Calculations on Ca3Ga6BiSb2 (C2/m) with GGA-PBEsol yield a ΔHf of -0.40 eV per atom.

Calculations on orthorhombic LiNi2AsP (Cmcm) with GGA-PBEsol yield a ΔHf of -0.52 eV per atom.

Calculations on trigonal Hf2As2Se (P-3m1) with PET-MAD-S 1.6 (machine-learned potential) yield a ΔHf of -0.76 eV per atom.

Calculations on orthorhombic CsKRb2Br4F4 (Amm2) with vdW-DF3-opt1 (remark: doubtful: it includes the strain energy of another functional's geometry) yield a ΔHf of -2.03 eV per atom.

Calculations on Sr2AlTaO6 (I4/m) with HSE yield a ΔHf of -3.18 eV per atom.

With AM05+SOC, we obtain for Sn4SiGe3 (R3m) (remark: doubtful: it includes the strain energy of another functional's geometry) a ΔHf of 0.10 eV per atom.

With r²SCAN, we obtain for monoclinic Cs5H4F (C2/m) a ΔHf of -0.78 eV per atom.

With MACE-MPA-0 (machine-learned potential), we obtain for tetragonal RuPdGe2 (P4/mmm) a ΔHf of -0.21 eV per atom.

Calculations on Ba2ScO3F (P4/nmm) with r2SCAN+D3(BJ)-ATM (remark: doubtful: it includes the strain energy of another functional's geometry) yield a ΔHf of -3.60 eV per atom.

Calculations on orthorhombic Cu3SbTe2S2 (Cmm2) with optPBE-vdW yield a ΔHf of -0.15 eV per atom.

With DFT-LDA, we obtain for orthorhombic HfNiGe (Pnma) a ΔHf of -0.82 eV per atom.

Calculations on orthorhombic LiBaSrCuO4 (Pmmm) with r2SCAN+rVV10 yield a ΔHf of -2.13 eV per atom.

Calculations on tetragonal ScRh2PtB (P4/mmm) with WC yield a ΔHf of -0.82 eV per atom.

Calculations on monoclinic K2HgBrCl3 (Cm) with PET-OMat-S+D3(BJ) (machine-learned potential) yield a ΔHf of -1.59 eV per atom.

Calculations on tetragonal MgNb2Ru3 (P4/mmm) with GGA-PBEsol yield a ΔHf of -0.28 eV per atom.

With HSE, we obtain for monoclinic ZrMoTi2Si4 (Pm) (remark: doubtful: it includes the strain energy of another functional's geometry) a ΔHf of -0.70 eV per atom.